DFT results

ordered SnS<sub>1.75</sub>Se<sub>0.25</sub> (space group R3m), under uniaxial strain of -1.2% in the [11-20] direction by PET-OMat-S (machine-learned potential) → strain energy per atom 0.737 meV/atom, σ<sub>uniaxial</sub> (tensile > 0) -0.821 GPa
tantalum nitride (TaN) (space group I4<sub>1</sub>md), -0.5% (110) biaxial strain by PET-OMat-S (machine-learned potential) → strain energy per atom 1.255 meV/atom, mean in-plane stress (negative in compression) -3.541 GPa
TiTaC<sub>2</sub> (space group R-3m), shear strain of +5.4% between the [11-20] and [0001] directions by SevenNet-l3i5 (machine-learned potential) → strain energy per atom 19.56 meV/atom, shear stress 10.84 GPa
rock-salt calcium telluride (space group Fm-3m), under uniaxial strain of -2% in the [001] direction by r²SCAN → strain energy per atom 3.912 meV/atom, σ<sub>uniaxial</sub> (tensile > 0) -1.961 GPa
Hf4CN2 (space group Cmme), +0.8% biaxial strain in the (001) plane by SevenNet-0 (machine-learned potential) → strain energy per atom 1.664 meV/atom, mean in-plane stress (negative in compression) 2.382 GPa
Mg<sub>2</sub>AuIn (space group Pmm2), +2% biaxial (010) strain at constant perpendicular cell length by GGA-PBE (remark: doubtful) → strain energy per atom 5.044 meV/atom
ordered AlTe<sub>0.25</sub>Se<sub>0.5</sub>S<sub>0.25</sub> (space group P3m1), +1.5% (0001) biaxial strain by CHGNet 0.3.0+D3(BJ) (machine-learned potential) → strain energy per atom 2.788 meV/atom, mean in-plane stress (negative in compression) 1.133 GPa
RuNiGeSi (space group Pmn21), -3% uniaxial strain along [100] by r²SCAN → strain energy per atom 8.275 meV/atom, σ<sub>uniaxial</sub> (tensile > 0) -6.505 GPa
alpha-Si3N4 (space group P31c), +2.4% biaxial strain in the (0001) plane, other dimensions held by GFN1-xTB (tight binding) → strain energy per atom 17.21 meV/atom, mean in-plane stress (negative in compression) 9.669 GPa
Mg3ZnO4 (space group Pm-3m), +2.4% uniaxial strain along [111], other dimensions held by PET-MAD-S 1.6 (machine-learned potential) → strain energy per atom 5.752 meV/atom, σ<sub>uniaxial</sub> (tensile > 0) 7.995 GPa
ordered Hf<sub>0.125</sub>Ti<sub>0.875</sub>Si<sub>0.875</sub>Ge<sub>0.125</sub> (space group Pm), +3% (001) biaxial strain by PET-OMat-S (machine-learned potential) → strain energy per atom 23.97 meV/atom, mean in-plane stress (negative in compression) 7.844 GPa
CsAuBr2Cl (space group Cm, no. 8), [100]–[010] shear strain: +3.38% by MACE-MPA-0 (machine-learned potential) → strain energy per atom 0.168 meV/atom, shear stress 0.062 GPa
ordered Hf<sub>0.8</sub>Zr<sub>0.2</sub>Se<sub>2</sub> (space group P-3m1), +1.2% (0001) biaxial strain by PBE+D3(BJ) → strain energy per atom 2.900 meV/atom, mean in-plane stress (negative in compression) 1.615 GPa
BaPI (space group Cc), +0.8% (010) biaxial strain by GGA-PBE → strain energy per atom 0.609 meV/atom, mean in-plane stress (negative in compression) 0.330 GPa
Ni<sub>3</sub>Cu<sub>3</sub>Sn<sub>2</sub> (space group Amm2), +2.4% biaxial (100) strain at constant perpendicular cell length by MACE-MPA-0 (machine-learned potential) → strain energy per atom 12.81 meV/atom, mean in-plane stress (negative in compression) 5.778 GPa
tetragonal BTO (space group P4mm), under uniaxial strain of -2% in the [001] direction by vdW-DF-C09 → strain energy per atom 2.371 meV/atom, σ<sub>uniaxial</sub> (tensile > 0) -3.336 GPa